Computed values

rhombohedral TaMoSi$_{3}$C$_{5}$ (space group R3m) was studied in HSE06 (remark: doubtful: it includes the strain energy of another functional's geometry), where its ΔH$_{f}$ equals 0.12 eV per atom.

triclinic SrCaTeO$_{5}$ (space group P1) was studied in r²SCAN, where its density ρ equals 4.403 g cm⁻³, its average nearest-neighbor distance equals 2.018 angstrom, its cell parameter a equals 4.075 angstrom, its unit-cell parameter b equals 5.842 angstrom, its c lattice constant equals 6.319 angstrom and its Te-site bond length averaged over the 5 nearest neighbours equals 1.925 angstrom.

trigonal GaBN$_{2}$ (space group P3m1) was studied in DSH, where its calculated E$_{g}$^dir equals 5.231 eV.

Within r²SCAN, CsLiTeSe (space group P3m1) is found to have a ΔH$_{f}$ of -0.91 eV per atom.

Rb4SiO4 (space group P-1) (-3% uniaxial strain along [100]) was studied in r²SCAN, where its strain energy equals 1.844 meV/atom and its uniaxial tensile stress (negative in compression) equals -0.948 GPa.

Cs2PdO2 (space group Immm) was studied in r²SCAN, where its hole effective mass (harmonic mean over directions) equals 1.521 m₀, its G$_{H}$ equals 24.28 GPa, its isotropic Young's modulus in the Voigt–Reuss–Hill (VRH) scheme equals 63.79 GPa, its Hill-averaged Poisson ratio equals 0.314 and its isotropic aggregate V$_{P}$ equals 3.693 km s⁻¹.

cubic PtCu$_{3}$ (space group Pm$\bar{3}$m) (under uniaxial strain of -3% in the [110] direction) was studied in LDA (VWN) (remark: doubtful), where its mean carrier speed at the Fermi energy equals 5.190 10⁵ m/s.

monoclinic K$_{2}$ZnCl$_{4}$ (space group C2/m) was studied in HSE06, where its calculated bandgap equals 5.48 eV.

orthorhombic Sb$_{5}$Ga$_{3}$As$_{8}$ (space group Pmm2) was studied in r²SCAN, where its density ρ equals 5.295 g cm⁻³, its average nearest-neighbor distance equals 2.564 angstrom, its cell parameter a equals 4.019 angstrom, its unit-cell parameter b equals 8.219 angstrom, its c lattice constant equals 13.45 angstrom and its Sb-site bond length averaged over the 4 nearest neighbours equals 2.802 angstrom.

Pt4CuZn3 (space group I4/mmm) (+3% biaxial strain in the (110) plane) was studied in PET-OMat-S (machine-learned potential), where its volume per atom equals 14.9 Å³/atom.

orthorhombic FeRu$_{3}$Al$_{12}$ (space group Amm2) (-0.75% (001) biaxial strain) was studied in r²SCAN, where its volume per atom equals 16.5 Å³/atom.

BaIrAlO6 (space group P312) was studied in vdW-DF, where its density of states N(E) averaged over approximately E$_{F}$ ± 0.4 eV equals 0.611 states/eV per atom.

rhombohedral Ti$_{2}$VMo$_{2}$ (space group R$\bar{3}$m) (at a pressure of 6 GPa) was studied in r²SCAN, where its density of states N(E) averaged over approximately E$_{F}$ ± 0.2 eV equals 1.201 states/eV per atom.

Within GGA-PBEsol, hexagonal YTa$_{7}$O$_{19}$ (space group P$\bar{6}$c2) (+1.5% (0001) biaxial strain) (remark: without LO-TO splitting) is found to have an ω$_{max}$(Γ) of 971 cm-1.

Within GGA-PBEsol, monoclinic Ru$_{7}$Al$_{3}$ (space group C2/m) (lattice fixed to that of Ru$_{7}$Ga$_{3}$) is found to have a density of states N(E) averaged over approximately E$_{F}$ ± 0.2 eV of 0.791 states/eV per atom.

Within GGA-PBEsol, tetragonal CuPO$_{3}$ (space group P4$_{2}$/mnm) (remark: doubtful) is found to have a volume per atom of 13.4 Å³/atom.